Computed values

Calculations on tetragonal Y3Co2In (P4/mmm, #123) with r²SCAN+SOC yield a magnetocrystalline anisotropy coefficient of -0.16 MJ/m³ and an anisotropy energy E_ani of -0.065 meV per magnetic atom.
With r²SCAN shifted to the HSE06 gap, we obtain for monoclinic Rb2CrF8 (C2/m, #12) a real part of the refractive index at 589 nm with the electric field 13° off the a axis of 1.60 and a principal refractive index at 589 nm (axis inclined 37° to c) of 1.68.
Calculations on triclinic C18H10F8 (P-1, #2) with r²SCAN+rVV10 shifted to the HSE06 gap yield an ideal PCE at 0.5 μm absorber thickness (direct transitions only) of 5.4 %.
With DFT (r2SCAN), we obtain for tetragonal TiTaPt6 (P4/mmm, #123) an electric field gradient Vzz at Ta of -0.59 ×10²¹ V/m².
With r²SCAN+SOC, we obtain for tetragonal BaMnGe (P4/nmm, #129) a magnetocrystalline anisotropy coefficient of 0.19 MJ/m³ and an anisotropy energy E_ani of 0.094 meV per magnetic atom.
Calculations on Ir-193 Mossbauer data on orthorhombic Y2MnIr2 (Immm, #71) with DFT (r2SCAN) yield an electric quadrupole splitting at the iridium nucleus of -4.89 mm/s, an electric field gradient Vzz at Ir of -29.9 ×10²¹ V/m² and an EFG asymmetry parameter η at the Ir site of 0.61.
With DFT (r2SCAN), we obtain for Cs2CrAs2 (Ibam) a spin wave stiffness D of 271 meV Å² and an exchange stiffness constant of 1.2 pJ/m.
With DFT (r2SCAN), we obtain for cubic Co2Pt2O7 (Fd-3m, #227) a TC of 188 K, a spin wave stiffness D of 273 meV Å² and an exchange stiffness constant of 3.8 pJ/m.
With G0W0@HSE06, we obtain for beta-silver(I) iodide (P63mc, #186) (at the r2SCAN+rVV10 geometry) a computed min. direct gap of 3.41 eV. Experimentally, it has a band gap of 2.8 eV (wurtzite, 300 K).
Calculations on SnNS (P21/c) with HSE06+SOC yield an intrinsic S(900 K) along the σ_max axis of -68 μV/K.
With r²SCAN+SOC, we obtain for tetragonal ScCoCuSi2 (I-4m2, #119) an orbital moment of Sc for c-axis magnetisation of 0.005 Bohr magnetons and a Sc orbital magnetic moment (spin quantization axis along a) of 0.008 Bohr magnetons.
Calculations on O vacancy in amorphous ZnSnO3 (mean over sites, Fermi level at the valence band's top, against O2 molecules) with DFT (r2SCAN) (remark: the same calculation in HSE06 failed its lab check; a learned potential made the glass; only 1 of 6 sites gave a value) yield a ΔHf of the defect, charge state -1 of 5.99 eV.
With DFT (r2SCAN), we obtain for the amorphous Al0.8Ti0.2O1.6/single-layer MoSe2 interface (remark: a learned potential made the glass; this method failed its lab check) a dielectric layer mass density of 3.134 g cm⁻³ and an electronic dielectric constant of the gate insulator of 3.111.
With DFT (r2SCAN), we obtain for rhombohedral Sr2Pt3Ge (R-3m, #166) an electric field gradient Vzz at Pt of -17.7 ×10²¹ V/m² and an EFG asymmetry parameter η at the Pt site of 0.44.
With r²SCAN+rVV10, we obtain for tetragonal Sr5SbP2 (I4/mcm, #140) an average volume per atom of 31.9 Å^3/atom.
With DFT (r2SCAN), we obtain for Os-189 Mossbauer data on rhombohedral caesium hexafluoroosmate(V) (CsOsF6) (R-3m, #166) an Os quadrupole coupling constant of -1.45 mm/s, an electric field gradient Vzz at Os of -2.03 ×10²¹ V/m² and an EFG asymmetry parameter η at the Os site of 0.00.